the reaction Ru(OH)* + H* → Ru* + H2O* on Ru(0001)
functional: optB88-vdW//rev-vdW-DF2
remark: the same calculation in rev-vdW-DF2 missed its lab check; the saddle is only one stage's, and another may be higher; DFT didn't follow the whole path
activation barrier from the separately adsorbed reactants: 1.43 eV